{"formula": "LaRhPdGa₂", "sg": "#129", "xc": "vdW-DF3-opt2", "DOS within ~0.2 eV of EF [states/eV per atom]": 0.549}
{"formula": "Mn₂Fe₄Ni", "sg": "#166", "xc": "r2SCAN", "DOS within ~0.2 eV of EF [states/eV per atom]": 1.442, "G_VRH [GPa]": 154.3, "VRH Young's modulus [GPa]": 395.1, "elastic stiffness coefficient c11 [GPa]": 569.6, "elastic stiffness coefficient c12 [GPa]": 203.9, "elastic stiffness coefficient c13 [GPa]": 135.1}
{"formula": "Zr₃S", "sg": "#82", "case": "(100)-oriented surface, d_slab = 10.7 Å", "xc": "PBEsol", "DOS within ~0.2 eV of EF [states/eV per atom]": 1.045}
{"formula": "MnFeS₃", "sg": "#11", "case": "(010)-oriented surface, d_slab = 6.5 Å", "xc": "LDA", "remark": "doubtful", "DOS within ~0.2 eV of EF [states/eV per atom]": 0.754, "spin polarization near the Fermi level [%]": -12.98, "maximum local spin moment [μ_B]": 1.565}
{"formula": "Cr4N", "sg": "Fdd2", "xc": "HSE06", "DOS within ~0.2 eV of EF [states/eV per atom]": 0.572}
{"formula": "CaRuCuSi₂", "sg": "#119", "xc": "r2SCAN+SOC", "DOS within ~0.2 eV of EF [states/eV per atom]": 0.519}
{"formula": "CoAl₆Ge₂", "sg": "#189", "case": "(101̄0)-oriented surface, d_slab = 11.5 Å", "xc": "HISS", "DOS within ~0.2 eV of EF [states/eV per atom]": 0.237}
{"formula": "VPd₇", "sg": "#139", "case": "(100)-oriented surface, d_slab = 9.7 Å", "xc": "r2SCAN+rVV10", "remark": "doubtful", "DOS within ~0.2 eV of EF [states/eV per atom]": 0.894, "spin polarization near the Fermi level [%]": 9.99, "maximum local spin moment [μ_B]": 1.895}
{"formula": "Ti₄CoBi₂", "sg": "#140", "case": "(101)-oriented surface, d_slab = 8.7 Å", "xc": "PBEsol", "DOS within ~0.2 eV of EF [states/eV per atom]": 1.207}
{"formula": "LaPdAuIn", "sg": "#160", "case": "(112̄0)-oriented surface, d_slab = 4.7 Å", "xc": "r2SCAN+SOC", "DOS within ~0.2 eV of EF [states/eV per atom]": 0.383}
{"formula": "UCuGe", "sg": "P-6m2", "case": "(11-20) surface, 10.2 Å film", "xc": "PBEsol", "DOS within ~0.2 eV of EF [states/eV per atom]": 2.495, "spin polarization near the Fermi level [%]": 72.63, "maximum local spin moment [μ_B]": 2.192}
{"formula": "CoPtCu2", "sg": "I-4m2", "case": "(100) surface, 5.5 Å film", "xc": "r2SCAN", "DOS within ~0.2 eV of EF [states/eV per atom]": 0.470, "spin polarization near the Fermi level [%]": -36.72, "maximum local spin moment [μ_B]": 2.136}
{"formula": "Y5SiSe5", "sg": "C2/m", "case": "(010) surface, 8.5 Å film", "xc": "HSE06", "DOS within ~0.2 eV of EF [states/eV per atom]": 0.303}
{"formula": "Be₆NiZn", "sg": "#166", "case": "(112̄0)-oriented surface, d_slab = 5.5 Å", "xc": "PBEsol", "DOS within ~0.2 eV of EF [states/eV per atom]": 0.373}
{"formula": "Ag₈In₃", "sg": "#12", "case": "(110)-oriented surface, d_slab = 11.2 Å", "xc": "r2SCAN+D3(BJ)-ATM", "DOS within ~0.2 eV of EF [states/eV per atom]": 0.289}
{"formula": "PtAu4Cu5", "sg": "P4/mmm", "case": "(110) surface, 7.9 Å film", "xc": "LDA", "remark": "doubtful", "DOS within ~0.2 eV of EF [states/eV per atom]": 0.365}
{"formula": "Pt₄Au", "case": "(101) film, film thickness ~10 Å, {531}-oriented with respect to the parent cubic axes, Ni in place of the outermost Pt", "xc": "r2SCAN", "DOS within ~0.2 eV of EF [states/eV per atom]": 1.059, "spin polarization near the Fermi level [%]": -24.66, "maximum local spin moment [μ_B]": 1.088}
{"formula": "BaRh4Sn6", "sg": "I-42m", "case": "(001) surface, 9.6 Å film", "xc": "r2SCAN+SOC", "DOS within ~0.2 eV of EF [states/eV per atom]": 0.535}
{"formula": "Sc₂SbTe", "sg": "#194", "case": "(112̄0)-oriented surface, d_slab = 6.1 Å", "xc": "r2SCAN", "DOS within ~0.2 eV of EF [states/eV per atom]": 0.650}
{"formula": "Hf₂Nb₂CN₂", "sg": "#44", "case": "(010)-oriented surface, d_slab = 11.1 Å", "xc": "PBEsol", "DOS within ~0.2 eV of EF [states/eV per atom]": 0.407}
{"formula": "Ni₃ZnAl₂", "sg": "#123", "case": "(110)-oriented surface, d_slab = 8.1 Å", "xc": "r2SCAN-L", "DOS within ~0.2 eV of EF [states/eV per atom]": 0.478}
{"formula": "Pd8CuGe2", "sg": "Immm", "case": "(001) surface, 11.5 Å film", "xc": "SOGGA", "DOS within ~0.2 eV of EF [states/eV per atom]": 0.575}
{"formula": "Fe₃CoNi", "sg": "#99", "case": "(110)-oriented surface, d_slab = 6.9 Å", "xc": "vdW-DF-C09", "DOS within ~0.2 eV of EF [states/eV per atom]": 1.189, "spin polarization near the Fermi level [%]": -50.45, "maximum local spin moment [μ_B]": 2.968}
{"formula": "Cu₈Al₃", "sg": "#12", "case": "(100)-oriented surface, d_slab = 8.0 Å", "xc": "r2SCAN", "remark": "doubtful", "DOS within ~0.2 eV of EF [states/eV per atom]": 0.337}